First-principles data

When hexagonal Ti3C2As in P6_3/mmc (-3% biaxial strain in the (10-10) plane) is calculated with PET-OMAD-S (machine-learned potential), the strain energy per atom is 24.42 meV atom⁻¹ and the average in-plane stress (σxx + σyy)/2 (tensile > 0) is -11.51 GPa. When rhombohedral Hg4Zn3Se2Te5 in R3m (+3% shear strain between [1-100] and [0001]) is calculated with PET-OMat-S (machine-learned potential), the strain energy per atom is 1.309 meV atom⁻¹ and the shear stress is 0.440 GPa. When monoclinic Cd6S2Se3Te in Cm (+1.6% biaxial strain in the (001) plane) is calculated with LDA, the strain energy per atom is 2.677 meV atom⁻¹ and the average in-plane stress (σxx + σyy)/2 (tensile > 0) is 0.976 GPa. When Cd4ZnS5 in R3m (+1.6% biaxial strain in the (0001) plane) is calculated with Stillinger-Weber (force field), the strain energy per atom is 5.407 meV atom⁻¹ and the average in-plane stress (σxx + σyy)/2 (tensile > 0) is 2.234 GPa. We ran GFN1-xTB (tight binding) on trigonal Sn6GeSi5 in P3m1 (+1.5% biaxial strain in the (11-20) plane) and found that its strain energy per atom is 4.346 meV atom⁻¹ and its average in-plane stress (σxx + σyy)/2 (tensile > 0) is 1.694 GPa. When CaPt2AlSn in P4/nmm (+1% uniaxial strain along [110]) is calculated with CHGNet 0.3.0 (machine-learned potential), the strain energy per atom is 0.092 meV atom⁻¹ and the uniaxial stress σ (positive in tension) is 0.112 GPa. We ran Stillinger-Weber (force field) on rhombohedral CdZn6Se7 in R3m (+1.5% biaxial strain in the (0001) plane) and found that its strain energy per atom is 4.178 meV atom⁻¹ and its average in-plane stress (σxx + σyy)/2 (tensile > 0) is 1.922 GPa. When MnP-type VS (-2.4% biaxial strain in the (010) plane) is calculated with CHGNet 0.3.0 (machine-learned potential), the strain energy per atom is 9.926 meV atom⁻¹ and the average in-plane stress (σxx + σyy)/2 (tensile > 0) is -4.211 GPa.